Relaxed structures from a DFT study of Ca on W's site in free-standing monolayer 2H-WSe2

They can include metastable forms and reference structures, such as a clean host or a free molecule. Learned potentials proposed many of the starting structures, and made any amorphous part.

A slab (CaSe72W35), relaxed in HSE06:
108
Lattice="19.7233 0 0 -9.8616 17.0809 0 0 0 19" pbc="T T F"
Se 6.585 1.901 7.838
Se 9.865 1.901 7.835
Se 13.152 1.899 7.838
Se -0.002 2.154 7.809
Se 4.94 4.75 7.838
Se 8.224 4.745 7.837
Se 11.508 4.743 7.84
Se 14.793 4.741 7.838
Se 1.668 4.848 7.822
Se -1.665 4.87 7.809
Se -3.296 7.621 7.834
Se 0.003 7.637 7.832
Se 3.296 7.618 7.83
Se 6.581 7.588 7.836
Se 9.864 7.586 7.838
Se 13.147 7.587 7.835
Se -4.914 10.422 7.831
Se -1.638 10.445 7.83
Se 1.636 10.443 7.831
Se 4.913 10.417 7.83
Se 8.218 10.428 7.838
Se 11.507 10.428 7.839
Se -6.503 13.219 7.825
Se 6.497 13.212 7.822
Se -3.257 13.267 7.833
Se -0.003 13.277 7.83
Se 3.25 13.26 7.833
Se -8.013 16.013 7.792
Se 7.996 16.006 7.81
Se -4.838 16.103 7.825
Se -1.621 16.125 7.831
Se 1.614 16.124 7.835
Se 4.812 16.087 7.81
Se 3.278 1.888 7.867
Se 16.488 1.868 7.895
Se 9.867 13.298 7.869
W 9.857 0.003 9.5
W 8.226 2.849 9.5
W 11.508 2.843 9.5
W 14.795 2.845 9.501
W 4.941 2.85 9.5
W -1.618 3.043 9.5
W 1.675 2.996 9.5
W -3.303 5.735 9.5
W 3.309 5.74 9.5
W 6.581 5.695 9.5
W 9.864 5.692 9.5
W 13.154 5.693 9.5
W -0.004 5.758 9.5
W 4.934 8.539 9.5
W 8.22 8.534 9.5
W 11.508 8.532 9.5
W 14.787 8.542 9.5
W -1.645 8.564 9.5
W 1.65 8.561 9.5
W -6.547 11.349 9.501
W 6.545 11.345 9.5
W -3.274 11.376 9.5
W -0.002 11.388 9.5
W 3.272 11.371 9.5
W 9.863 11.377 9.501
W 8.104 14.133 9.501
W -8.105 14.154 9.501
W -4.884 14.206 9.5
W -1.627 14.228 9.5
W 1.622 14.223 9.5
W 4.873 14.205 9.501
W -6.45 17.024 9.5
W 6.418 16.96 9.501
Ca -9.85 17.075 9.499
W -3.241 17.076 9.5
W 3.243 17.075 9.501
Se 3.278 1.888 11.132
Se 16.488 1.869 11.106
Se 9.867 13.298 11.133
Se 6.585 1.901 11.162
Se 9.865 1.902 11.165
Se 13.152 1.899 11.163
Se -0.002 2.153 11.191
Se 4.94 4.75 11.162
Se 8.223 4.745 11.162
Se 11.508 4.743 11.16
Se 14.793 4.741 11.163
Se 1.668 4.848 11.178
Se -1.664 4.87 11.191
Se -3.295 7.621 11.166
Se 0.003 7.637 11.167
Se 3.296 7.618 11.169
Se 6.58 7.588 11.163
Se 9.864 7.586 11.162
Se 13.147 7.587 11.165
Se -4.913 10.422 11.17
Se -1.638 10.445 11.17
Se 1.636 10.442 11.169
Se 4.912 10.417 11.17
Se 8.218 10.428 11.162
Se 11.507 10.428 11.162
Se -6.503 13.219 11.176
Se 6.497 13.211 11.179
Se -3.257 13.267 11.168
Se -0.003 13.277 11.17
Se 3.249 13.259 11.168
Se -8.014 16.014 11.208
Se 7.996 16.006 11.192
Se -4.839 16.104 11.175
Se -1.621 16.125 11.17
Se 1.613 16.124 11.166
Se 4.811 16.087 11.192

A slab (CaSe72W35, charge -1, net moment 1 μB), relaxed in r2SCAN+rVV10:
108
Lattice="19.7951 0 0 -9.8975 17.143 0 0 0 19" pbc="T T F"
Se 6.603 1.905 7.834
Se 9.9 1.906 7.832
Se 13.195 1.905 7.834
Se 0.003 2.125 7.795
Se -1.667 4.849 7.824
Se 4.953 4.761 7.834
Se 8.251 4.76 7.834
Se 11.548 4.761 7.834
Se 14.845 4.763 7.834
Se 1.672 4.856 7.816
Se -3.301 7.64 7.826
Se 3.308 7.641 7.827
Se 6.604 7.616 7.833
Se 9.9 7.617 7.834
Se 13.197 7.616 7.832
Se 0.003 7.653 7.827
Se -4.926 10.455 7.827
Se -1.638 10.477 7.826
Se 1.647 10.478 7.826
Se 4.934 10.458 7.827
Se 8.251 10.473 7.834
Se 11.549 10.472 7.835
Se -6.516 13.263 7.815
Se -3.26 13.31 7.828
Se 0.006 13.323 7.826
Se 3.271 13.314 7.828
Se 6.528 13.266 7.817
Se -8.031 16.065 7.787
Se 8.06 16.078 7.796
Se -4.846 16.154 7.815
Se -1.619 16.181 7.827
Se 1.631 16.181 7.826
Se 4.865 16.162 7.824
Se 3.273 1.882 7.874
Se 16.515 1.894 7.862
Se 9.904 13.366 7.873
W 4.951 2.856 9.499
W 8.253 2.855 9.498
W 11.547 2.857 9.498
W 14.846 2.857 9.499
W -1.659 2.98 9.5
W 1.646 3 9.5
W 6.601 5.713 9.498
W 9.9 5.713 9.498
W 13.197 5.714 9.498
W -3.315 5.756 9.498
W 0.006 5.77 9.498
W 3.318 5.755 9.498
W -4.944 8.568 9.498
W -1.648 8.587 9.498
W 1.655 8.589 9.498
W 4.951 8.57 9.498
W 8.25 8.569 9.498
W 11.551 8.568 9.498
W -6.564 11.39 9.498
W -3.278 11.412 9.497
W 0.005 11.426 9.498
W 3.287 11.416 9.498
W 6.573 11.391 9.499
W 9.899 11.427 9.499
W -8.112 14.202 9.499
W 8.123 14.217 9.5
W -4.892 14.253 9.498
W -1.625 14.276 9.498
W 1.637 14.277 9.498
W 4.904 14.253 9.499
Ca -9.877 17.132 9.501
W -6.458 17.065 9.499
W -3.249 17.133 9.498
W 0.006 17.141 9.498
W 3.256 17.135 9.499
W 6.487 17.09 9.5
Se 3.274 1.883 11.125
Se 16.514 1.894 11.137
Se 9.904 13.365 11.126
Se 6.603 1.904 11.162
Se 9.9 1.906 11.164
Se 13.194 1.905 11.163
Se 0.003 2.126 11.205
Se 4.954 4.761 11.163
Se 8.251 4.76 11.161
Se 11.548 4.762 11.162
Se 14.844 4.764 11.163
Se -1.667 4.85 11.174
Se 1.673 4.857 11.182
Se -3.301 7.641 11.17
Se 3.308 7.642 11.169
Se 6.604 7.616 11.164
Se 9.9 7.617 11.162
Se 13.197 7.616 11.164
Se 0.003 7.654 11.168
Se -4.925 10.455 11.169
Se -1.638 10.477 11.169
Se 1.647 10.478 11.17
Se 4.933 10.457 11.169
Se 8.251 10.472 11.163
Se 11.55 10.472 11.162
Se -6.515 13.262 11.182
Se -3.259 13.31 11.167
Se 0.005 13.323 11.169
Se 3.27 13.313 11.169
Se 6.527 13.266 11.182
Se -8.029 16.064 11.213
Se 8.059 16.077 11.205
Se -4.845 16.154 11.182
Se -1.619 16.181 11.169
Se 1.63 16.181 11.17
Se 4.864 16.162 11.174

A slab (CaSe72W35, charge -1, net moment 3 μB), relaxed in r2SCAN+rVV10:
108
Lattice="19.7951 0 0 -9.8975 17.143 0 0 0 19" pbc="T T F"
Se 6.601 1.904 7.835
Se 9.899 1.906 7.833
Se 13.196 1.904 7.836
Se 0.001 2.124 7.78
Se 4.951 4.761 7.835
Se 8.25 4.76 7.836
Se 11.548 4.76 7.836
Se 14.846 4.761 7.835
Se -1.666 4.851 7.816
Se 1.668 4.851 7.816
Se -3.304 7.64 7.829
Se 3.305 7.64 7.829
Se 6.602 7.616 7.833
Se 9.898 7.617 7.836
Se 13.195 7.616 7.833
Se 0.001 7.653 7.83
Se -4.931 10.459 7.829
Se -1.642 10.478 7.828
Se 1.644 10.479 7.828
Se 4.933 10.459 7.829
Se 8.249 10.473 7.836
Se 11.548 10.473 7.835
Se -6.527 13.271 7.816
Se -3.267 13.314 7.83
Se 0.001 13.324 7.828
Se 3.269 13.314 7.831
Se 6.529 13.271 7.817
Se -8.056 16.078 7.78
Se 8.057 16.078 7.781
Se -4.86 16.158 7.816
Se -1.626 16.182 7.829
Se 1.628 16.182 7.83
Se 4.862 16.158 7.817
Se 3.273 1.887 7.872
Se 16.524 1.887 7.873
Se 9.898 13.363 7.873
W 9.898 -0.001 9.5
W 4.951 2.856 9.499
W 8.251 2.854 9.499
W 11.546 2.854 9.5
W 14.846 2.856 9.5
W -1.65 2.998 9.5
W 1.652 2.998 9.499
W 6.599 5.714 9.499
W 9.898 5.713 9.499
W 13.198 5.715 9.5
W -3.312 5.752 9.5
W 0.001 5.765 9.499
W 3.314 5.752 9.499
W -4.948 8.569 9.499
W -1.651 8.589 9.499
W 1.653 8.589 9.499
W 4.95 8.569 9.499
W 8.247 8.569 9.499
W 11.55 8.569 9.499
W -6.57 11.396 9.5
W -3.283 11.415 9.499
W 0.001 11.427 9.499
W 3.285 11.415 9.5
W 6.572 11.395 9.5
W 9.898 11.425 9.5
W -8.124 14.211 9.5
W 8.126 14.212 9.501
W -4.902 14.258 9.499
W -1.631 14.277 9.499
W 1.633 14.277 9.5
W 4.904 14.258 9.501
Ca -9.896 17.141 9.499
W -6.473 17.071 9.5
W -3.258 17.133 9.499
W 3.259 17.133 9.501
W 6.475 17.071 9.501
Se 3.273 1.888 11.127
Se 16.524 1.888 11.128
Se 9.898 13.362 11.128
Se 6.601 1.904 11.163
Se 9.898 1.906 11.166
Se 13.196 1.904 11.165
Se 0.001 2.123 11.219
Se 4.951 4.761 11.163
Se 8.249 4.76 11.162
Se 11.547 4.761 11.163
Se 14.846 4.761 11.164
Se -1.666 4.852 11.183
Se 1.668 4.852 11.182
Se -3.303 7.64 11.17
Se 3.305 7.64 11.169
Se 6.602 7.616 11.165
Se 9.898 7.617 11.163
Se 13.195 7.616 11.166
Se 0.001 7.653 11.168
Se -4.93 10.458 11.17
Se -1.642 10.478 11.171
Se 1.644 10.478 11.171
Se 4.932 10.458 11.17
Se 8.249 10.472 11.164
Se 11.548 10.472 11.164
Se -6.527 13.271 11.183
Se -3.267 13.314 11.168
Se 0.001 13.324 11.171
Se 3.269 13.314 11.169
Se 6.529 13.271 11.184
Se -8.056 16.079 11.219
Se 8.058 16.079 11.22
Se -4.86 16.158 11.183
Se -1.626 16.182 11.17
Se 1.628 16.182 11.17
Se 4.862 16.158 11.184

A slab (CaSe72W35, charge -1, net moment 3 μB), relaxed in HSE06:
108
Lattice="19.7233 0 0 -9.8616 17.0809 0 0 0 19" pbc="T T F"
Se 6.577 1.898 7.84
Se 9.862 1.901 7.838
Se 13.146 1.899 7.84
Se -0.001 2.127 7.783
Se 4.932 4.746 7.84
Se 8.219 4.745 7.841
Se 11.504 4.745 7.841
Se 14.791 4.747 7.84
Se -1.661 4.839 7.821
Se 1.66 4.838 7.821
Se -3.292 7.615 7.834
Se 0 7.628 7.835
Se 3.292 7.615 7.834
Se 6.577 7.59 7.838
Se 9.861 7.59 7.841
Se 13.146 7.59 7.838
Se -4.913 10.422 7.834
Se -1.637 10.442 7.833
Se 1.637 10.442 7.833
Se 4.913 10.422 7.834
Se 8.217 10.436 7.84
Se 11.506 10.436 7.84
Se -6.501 13.223 7.82
Se 6.502 13.223 7.82
Se -3.255 13.266 7.834
Se 0 13.277 7.832
Se 3.255 13.266 7.834
Se -8.017 16.016 7.782
Se 8.02 16.017 7.782
Se -4.84 16.099 7.82
Se -1.62 16.125 7.834
Se 1.621 16.125 7.834
Se 4.841 16.1 7.82
Se 3.261 1.882 7.879
Se 16.462 1.883 7.879
Se 9.862 13.316 7.878
Ca 0.001 -0.001 9.499
W 9.862 0 9.501
W 4.934 2.848 9.501
W 8.22 2.846 9.501
W 11.503 2.846 9.501
W 14.789 2.849 9.501
W -1.647 2.995 9.501
W 1.646 2.994 9.501
W -3.301 5.734 9.501
W 0 5.749 9.501
W 3.301 5.734 9.501
W 6.575 5.695 9.501
W 9.861 5.694 9.501
W 13.148 5.696 9.501
W -4.931 8.54 9.501
W 4.931 8.54 9.501
W 8.217 8.539 9.501
W 11.506 8.539 9.501
W -1.646 8.559 9.501
W 1.646 8.559 9.501
W -6.546 11.355 9.501
W -3.272 11.375 9.501
W 0 11.387 9.501
W 3.272 11.376 9.501
W 6.546 11.355 9.5
W 9.862 11.383 9.5
W -8.091 14.157 9.5
W -4.883 14.206 9.5
W -1.625 14.226 9.501
W 1.626 14.226 9.501
W 4.883 14.206 9.5
W 8.092 14.157 9.5
W -6.444 17.009 9.501
W 6.445 17.01 9.5
W -3.245 17.072 9.501
W 3.245 17.072 9.501
Se 3.261 1.882 11.123
Se 16.462 1.882 11.123
Se 9.862 13.316 11.122
Se 6.577 1.898 11.161
Se 9.862 1.901 11.163
Se 13.146 1.898 11.161
Se 0 2.126 11.218
Se 4.933 4.746 11.161
Se 8.219 4.745 11.161
Se 11.504 4.745 11.16
Se 14.79 4.747 11.162
Se -1.661 4.838 11.182
Se 1.66 4.838 11.181
Se -3.293 7.615 11.168
Se 0 7.628 11.167
Se 3.292 7.615 11.168
Se 6.577 7.59 11.163
Se 9.861 7.591 11.161
Se 13.146 7.59 11.163
Se -4.913 10.422 11.168
Se -1.637 10.442 11.169
Se 1.637 10.442 11.169
Se 4.913 10.422 11.168
Se 8.217 10.436 11.161
Se 11.506 10.436 11.161
Se -6.501 13.223 11.181
Se 6.502 13.224 11.181
Se -3.255 13.266 11.167
Se 0 13.277 11.169
Se 3.256 13.267 11.167
Se -8.018 16.017 11.218
Se 8.02 16.017 11.217
Se -4.84 16.099 11.181
Se -1.62 16.124 11.167
Se 1.621 16.125 11.167
Se 4.842 16.1 11.181

A slab (CaSe72W35, charge -1, net moment 1 μB), relaxed in HSE06:
108
Lattice="19.7233 0 0 -9.8616 17.0809 0 0 0 19" pbc="T T F"
Se 6.579 1.9 7.85
Se 13.141 1.9 7.85
Se -0.001 2.132 7.795
Se 4.933 4.749 7.849
Se -1.665 4.841 7.834
Se 1.663 4.846 7.827
Se -3.292 7.617 7.844
Se -0.001 7.632 7.845
Se 3.292 7.618 7.845
Se -4.91 10.418 7.845
Se -1.635 10.441 7.846
Se 1.636 10.442 7.846
Se 4.91 10.421 7.844
Se 8.216 10.434 7.849
Se 11.506 10.434 7.85
Se -6.492 13.215 7.827
Se 6.496 13.217 7.827
Se -3.249 13.263 7.845
Se 0.001 13.276 7.846
Se 3.252 13.266 7.845
Se -7.997 16.005 7.787
Se 8.015 16.015 7.795
Se -4.828 16.096 7.827
Se -1.616 16.123 7.845
Se 1.619 16.124 7.844
Se 4.837 16.102 7.834
Se 3.262 1.881 7.883
Se 9.861 1.901 7.851
Se 16.45 1.89 7.875
Se 8.219 4.746 7.853
Se 11.502 4.747 7.853
Se 14.786 4.75 7.85
Se 6.576 7.59 7.851
Se 9.861 7.59 7.853
Se 13.146 7.59 7.851
Se 9.864 13.315 7.883
W 9.863 0 9.513
W 4.932 2.849 9.508
W 8.219 2.847 9.512
W 11.501 2.849 9.513
W 14.787 2.85 9.509
W -1.657 2.981 9.503
W 1.641 2.996 9.503
W -3.306 5.738 9.511
W 3.302 5.737 9.51
W 6.574 5.695 9.512
W 9.86 5.694 9.514
W 13.145 5.696 9.513
W 0.002 5.752 9.509
W -4.93 8.539 9.514
W 4.93 8.541 9.513
W 8.217 8.539 9.512
W 11.506 8.539 9.513
W -1.646 8.559 9.514
W 1.645 8.56 9.513
W -6.543 11.351 9.51
W -3.27 11.374 9.514
W 0.001 11.387 9.515
W 3.271 11.376 9.513
W 6.544 11.352 9.51
W 9.86 11.385 9.508
W -8.085 14.15 9.503
W -4.877 14.203 9.508
W -1.623 14.226 9.513
W 1.626 14.227 9.514
W 4.881 14.203 9.509
W 8.088 14.162 9.503
W -6.435 17.007 9.503
W 6.451 17.025 9.503
Ca -9.845 17.072 9.494
W -3.24 17.072 9.51
W 3.239 17.074 9.511
Se 3.258 1.878 11.125
Se 16.455 1.887 11.134
Se 9.864 13.32 11.125
Se 6.574 1.899 11.17
Se 9.861 1.901 11.175
Se 13.144 1.9 11.172
Se 0 2.124 11.205
Se 4.931 4.745 11.171
Se 8.217 4.745 11.173
Se 11.503 4.746 11.174
Se 14.788 4.747 11.172
Se -1.663 4.834 11.181
Se 1.662 4.84 11.187
Se -3.292 7.614 11.181
Se -0.001 7.627 11.179
Se 3.292 7.615 11.18
Se 6.576 7.59 11.174
Se 9.861 7.592 11.173
Se 13.145 7.591 11.176
Se -4.912 10.42 11.18
Se -1.636 10.441 11.183
Se 1.638 10.442 11.183
Se 4.913 10.422 11.18
Se 8.217 10.438 11.171
Se 11.504 10.438 11.17
Se -6.497 13.219 11.187
Se 6.501 13.222 11.187
Se -3.253 13.265 11.179
Se 0.001 13.278 11.183
Se 3.256 13.268 11.179
Se -8.003 16.008 11.213
Se 8.022 16.019 11.206
Se -4.835 16.098 11.187
Se -1.619 16.125 11.18
Se 1.621 16.125 11.181
Se 4.844 16.104 11.181

A slab (CaSe72W35, charge -2), relaxed in r2SCAN+rVV10:
108
Lattice="19.7951 0 0 -9.8975 17.143 0 0 0 19" pbc="T T F"
Se 6.597 1.903 7.831
Se 9.895 1.903 7.83
Se 13.193 1.903 7.832
Se -0.003 2.134 7.807
Se 4.947 4.759 7.831
Se 8.246 4.759 7.83
Se 11.544 4.759 7.831
Se 14.843 4.759 7.832
Se -1.674 4.855 7.82
Se 1.668 4.854 7.82
Se -3.306 7.643 7.821
Se 3.301 7.643 7.82
Se 6.597 7.615 7.829
Se 9.895 7.616 7.83
Se 13.193 7.615 7.83
Se -0.003 7.655 7.822
Se -4.931 10.457 7.821
Se -1.645 10.478 7.821
Se 1.64 10.478 7.821
Se 4.926 10.458 7.821
Se 8.245 10.472 7.832
Se 11.545 10.472 7.832
Se -6.531 13.266 7.821
Se -3.269 13.312 7.823
Se -0.003 13.323 7.821
Se 3.264 13.312 7.823
Se 6.525 13.266 7.822
Se -8.05 16.072 7.805
Se 8.044 16.072 7.806
Se -4.859 16.159 7.82
Se -1.628 16.178 7.822
Se 1.623 16.179 7.822
Se 4.853 16.159 7.821
Se 3.272 1.886 7.866
Se 16.519 1.886 7.867
Se 9.895 13.357 7.864
W 4.943 2.853 9.495
W 8.247 2.854 9.493
W 11.543 2.855 9.494
W 14.847 2.853 9.496
W -1.657 2.988 9.498
W 1.653 2.987 9.497
W 6.596 5.712 9.493
W 9.895 5.712 9.493
W 13.193 5.712 9.494
W -3.319 5.762 9.495
W -0.003 5.776 9.495
W 3.313 5.762 9.494
W -4.948 8.572 9.493
W -1.654 8.59 9.493
W 1.648 8.59 9.493
W 4.942 8.572 9.493
W 8.245 8.567 9.493
W 11.545 8.567 9.493
W -6.566 11.387 9.495
W -3.285 11.414 9.493
W -0.003 11.427 9.493
W 3.28 11.414 9.493
W 6.56 11.387 9.495
W 9.895 11.428 9.496
W -8.142 14.211 9.498
W 8.137 14.211 9.499
W -4.896 14.252 9.495
W -1.634 14.274 9.493
W 1.628 14.274 9.494
W 4.891 14.252 9.496
W -6.483 17.078 9.498
W -3.251 17.13 9.495
W -0.003 17.136 9.494
W 3.245 17.13 9.496
W 6.478 17.077 9.499
Ca 9.895 17.14 9.502
Se 3.274 1.888 11.129
Se 16.517 1.888 11.129
Se 9.895 13.354 11.132
Se 6.598 1.903 11.157
Se 9.895 1.904 11.158
Se 13.191 1.903 11.158
Se -0.003 2.139 11.192
Se 4.948 4.761 11.157
Se 8.246 4.76 11.156
Se 11.543 4.76 11.157
Se 14.842 4.761 11.158
Se -1.675 4.858 11.172
Se 1.669 4.858 11.171
Se -3.306 7.644 11.166
Se 3.301 7.644 11.166
Se 6.597 7.615 11.156
Se 9.895 7.615 11.157
Se 13.193 7.615 11.157
Se -0.003 7.657 11.164
Se -4.93 10.457 11.167
Se -1.644 10.478 11.164
Se 1.639 10.478 11.164
Se 4.925 10.456 11.166
Se 8.244 10.47 11.157
Se 11.545 10.47 11.157
Se -6.528 13.264 11.171
Se -3.267 13.31 11.165
Se -0.003 13.322 11.165
Se 3.262 13.31 11.165
Se 6.523 13.264 11.171
Se -8.046 16.07 11.194
Se 8.041 16.07 11.195
Se -4.856 16.158 11.172
Se -1.627 16.178 11.166
Se 1.621 16.178 11.167
Se 4.85 16.158 11.173

A slab (CaSe72W35, charge -2, net moment 2 μB), relaxed in r2SCAN+rVV10:
108
Lattice="19.7951 0 0 -9.8975 17.143 0 0 0 19" pbc="T T F"
Se 6.595 1.9 7.836
Se 9.897 1.902 7.834
Se 13.198 1.9 7.835
Se 0.001 2.141 7.777
Se 4.945 4.756 7.837
Se 8.246 4.756 7.838
Se 11.548 4.757 7.837
Se 14.849 4.757 7.836
Se -1.665 4.859 7.814
Se 1.666 4.862 7.812
Se -3.304 7.644 7.829
Se 3.305 7.644 7.83
Se 6.598 7.612 7.835
Se 9.897 7.611 7.835
Se 13.197 7.613 7.835
Se 0 7.659 7.83
Se -4.933 10.463 7.826
Se -1.643 10.481 7.828
Se 1.645 10.481 7.828
Se 4.934 10.463 7.826
Se 8.245 10.465 7.837
Se 11.551 10.465 7.838
Se -6.551 13.283 7.833
Se -3.273 13.312 7.83
Se 0.001 13.324 7.827
Se 3.275 13.313 7.829
Se 6.553 13.284 7.832
Se 9.899 13.327 7.846
Se -8.066 16.087 7.784
Se 8.076 16.091 7.787
Se -4.86 16.154 7.814
Se -1.628 16.178 7.83
Se 1.629 16.178 7.829
Se 4.865 16.158 7.816
Se 3.258 1.877 7.884
Se 16.532 1.881 7.877
Ca 0.008 0.015 9.5
W 8.247 2.85 9.499
W 4.945 2.851 9.5
W 11.547 2.85 9.499
W 14.849 2.851 9.499
W -1.652 3.01 9.5
W 1.644 3.019 9.5
W 6.594 5.71 9.5
W 9.897 5.709 9.499
W 13.2 5.71 9.499
W -3.31 5.757 9.499
W 0.002 5.774 9.5
W 3.31 5.756 9.5
W -4.948 8.575 9.499
W -1.652 8.593 9.499
W 1.652 8.593 9.499
W 4.948 8.576 9.499
W 8.247 8.561 9.499
W 11.548 8.56 9.499
W -6.566 11.394 9.499
W -3.286 11.415 9.499
W 0.001 11.429 9.499
W 3.288 11.416 9.498
W 6.568 11.394 9.499
W 9.897 11.419 9.499
W -8.194 14.204 9.5
W 8.196 14.209 9.499
W -4.9 14.262 9.499
W -1.633 14.272 9.499
W 1.635 14.273 9.498
W 4.903 14.262 9.498
W -6.484 17.042 9.5
W -3.259 17.128 9.5
W 0.001 17.137 9.499
W 3.259 17.129 9.498
W 6.493 17.053 9.499
Se 3.258 1.877 11.117
Se 16.531 1.881 11.121
Se 6.596 1.9 11.163
Se 9.898 1.902 11.163
Se 13.198 1.9 11.162
Se 0 2.141 11.223
Se 4.945 4.756 11.163
Se 8.246 4.756 11.161
Se 11.548 4.757 11.161
Se 14.849 4.757 11.162
Se -1.665 4.859 11.185
Se 1.665 4.863 11.188
Se -3.305 7.644 11.169
Se 3.305 7.645 11.168
Se 6.598 7.613 11.163
Se 9.897 7.611 11.163
Se 13.197 7.613 11.163
Se 0 7.66 11.169
Se -4.933 10.462 11.172
Se -1.643 10.481 11.169
Se 1.645 10.482 11.169
Se 4.934 10.464 11.172
Se 8.244 10.465 11.161
Se 11.551 10.465 11.16
Se -6.55 13.283 11.166
Se -3.272 13.312 11.168
Se 0.001 13.324 11.17
Se 3.275 13.314 11.168
Se 6.553 13.284 11.165
Se 9.898 13.327 11.153
Se -8.066 16.086 11.217
Se 8.074 16.091 11.212
Se -4.859 16.154 11.186
Se -1.627 16.178 11.168
Se 1.63 16.178 11.168
Se 4.865 16.157 11.181

A slab (CaSe72W35, charge -2), relaxed in HSE06:
108
Lattice="19.7233 0 0 -9.8616 17.0809 0 0 0 19" pbc="T T F"
Se 6.578 1.899 7.842
Se 9.862 1.899 7.841
Se 13.146 1.899 7.842
Se 0.001 2.142 7.811
Se 4.934 4.748 7.842
Se 8.22 4.745 7.842
Se 11.505 4.745 7.842
Se 14.79 4.747 7.842
Se -1.666 4.845 7.829
Se 1.667 4.844 7.829
Se -3.291 7.619 7.833
Se 0 7.632 7.834
Se 3.291 7.62 7.832
Se 6.576 7.591 7.842
Se 9.862 7.59 7.842
Se 13.148 7.59 7.842
Se -4.909 10.421 7.832
Se -1.636 10.443 7.834
Se 1.636 10.443 7.834
Se 4.909 10.421 7.832
Se 8.217 10.434 7.843
Se 11.507 10.434 7.843
Se -6.502 13.218 7.831
Se 6.501 13.216 7.83
Se -3.253 13.265 7.834
Se 0 13.276 7.834
Se 3.252 13.265 7.834
Se -8.006 16.009 7.808
Se 8.007 16.009 7.811
Se -4.835 16.102 7.829
Se -1.618 16.122 7.833
Se 1.618 16.121 7.833
Se 4.833 16.101 7.829
Se 3.268 1.885 7.872
Se 16.459 1.884 7.874
Se 9.861 13.307 7.871
W 4.931 2.847 9.501
W 8.221 2.848 9.502
W 11.504 2.847 9.502
W 14.794 2.846 9.501
W -1.649 2.983 9.501
W 1.654 2.981 9.5
W -3.305 5.745 9.502
W 3.305 5.746 9.501
W 6.577 5.695 9.502
W 9.862 5.694 9.502
W 13.148 5.694 9.502
W 0 5.76 9.501
W -4.927 8.543 9.502
W 4.926 8.543 9.502
W 8.218 8.537 9.502
W 11.505 8.537 9.502
W -1.645 8.562 9.502
W 1.645 8.562 9.502
W -6.538 11.346 9.502
W 6.538 11.346 9.502
W -3.27 11.375 9.502
W 0 11.388 9.502
W 3.27 11.375 9.502
W 9.861 11.387 9.502
W -8.11 14.158 9.501
W -4.875 14.203 9.501
W -1.625 14.225 9.502
W 1.624 14.224 9.502
W 4.874 14.201 9.502
W 8.109 14.157 9.501
W -6.454 17.021 9.5
W 6.454 17.017 9.501
Ca -9.859 17.079 9.499
W -3.235 17.07 9.501
W 0 17.076 9.502
W 3.234 17.07 9.502
Se 3.267 1.885 11.129
Se 16.46 1.883 11.127
Se 9.861 13.307 11.131
Se 6.578 1.899 11.161
Se 9.862 1.899 11.162
Se 13.146 1.899 11.161
Se 0.001 2.141 11.189
Se 4.934 4.747 11.161
Se 8.219 4.745 11.162
Se 11.505 4.745 11.162
Se 14.791 4.746 11.161
Se -1.666 4.844 11.173
Se 1.667 4.843 11.172
Se -3.291 7.619 11.171
Se 0 7.631 11.17
Se 3.291 7.619 11.171
Se 6.576 7.59 11.162
Se 9.862 7.59 11.163
Se 13.148 7.59 11.162
Se -4.909 10.422 11.172
Se -1.636 10.443 11.171
Se 1.636 10.443 11.171
Se 4.909 10.421 11.172
Se 8.217 10.434 11.161
Se 11.506 10.434 11.161
Se -6.503 13.218 11.172
Se 6.502 13.217 11.173
Se -3.254 13.266 11.17
Se -0.001 13.276 11.171
Se 3.253 13.265 11.17
Se -8.008 16.01 11.192
Se 8.009 16.01 11.189
Se -4.836 16.103 11.173
Se -1.619 16.122 11.171
Se 1.618 16.121 11.171
Se 4.834 16.102 11.174
